baddeleyite-type HfO2, Mg_Hf–S_O complex, charge -2, on the O site with 3 Hf at 2.04 to 2.14 Å, atom: Mg with 5 O at 1.96 to 2.40 Å and 1 S at 2.32 Å, part of the defect / HSE06 ΔSCF on r²SCAN geometries (remark: such values missed their lab check, which had only other elements; the frozen core may make Mg's shifts 10 to 20% too large) / ΔEB(Mg 2p) relative to Mg_Hf (q = -2): -0.56 eV